SbNTe (P21/c) / GW (G0W0 from r2SCAN) / computed energy band gap 1.49 eV
RhRu (Pm-3m), on the lattice of RhAl / r2SCAN meta-GGA / computed energy band gap 0.00 eV
Ge2N2O (Cmc21) / DD-RSH-CAM / computed energy band gap 5.75 eV
Ca3Cu2Zn2P4 (P-3m1), -4.5% uniaxial strain along [0001] / WC (remark: doubtful: the gap is so narrow that the bands may be crossed or inverted) / computed energy band gap 0.06 eV